First-principles data

## MeNH2 adsorbed on bare W(110), coverage 0.88 per nm², intact
rev-vdW-DF2 results
shortest adsorbate–surface N–W distance: 2.29 angstrom